crystal; symmetry; system; method; result
211 MAX phase Hf₂AlC; -; -; r2SCAN; volume 16.5 Å3/atom
Ge1 Mn1 O4; P2/c, No. 13; -; r2SCAN; "largest atomic magnetic moment 2.45 μB; μ_0M_s 0.00 T; ferromagnetic stabilization energy relative to the lowest competing magnetic order -6 meV per magnetic atom"
chalcopyrite CuAlTe₂; -; -; r2SCAN; volume 27.4 Å3/atom
B6 C6 Ca1 Na3; P312, No. 149; -; r2SCAN; "ρ_calc 2.44 g cm⁻³; signed distance to the hull of all other phases (positive above) 107 meV per atom; energy of cohesion 5.66 eV per atom; DOS at E_F 0.15 per eV per atom"
beta-B2O3; Cmc21; temperature: 300, bands: hse06, carriers: electrons, doping: 19; r2SCAN's bands fitted to HSE06's (with spin-orbit coupling); band-gap energy of the bands employed, from HSE06 with spin-orbit coupling (SOC) 10.63 eV
Ge3SiO8; Cmmm; -; PBEsol; bulk modulus B 245 GPa
SnONH; Pnma; -; HSE06+D3; calculated E_gap 3.62 eV
MnFeSi2; P21; double counting: fixed, bands: r2scan, kelvin: 600; r2SCAN+DMFT at 600 K with a fixed double counting; "sensitivity of the electrical resistivity to a factor-of-ten decrease in the assumed scattering rate 40 %; paramagnetic PF (DMFT, 600 K) 2.9 μW/(cm K²); electronic contribution to the thermal conductivity of the paramagnetic phase at 600 K (DMFT) 4.8 W/m-K"